At the ωB97X-D3(BJ) level, gaseous Ti(CH2SiMe3)Cl3⁺ (doublet, cation of: trichloro(trimethylsilylmethyl)titanium) (remark: the ion is at best metastable) shows a largest Cl-Ti-Cl angle of 114 degrees.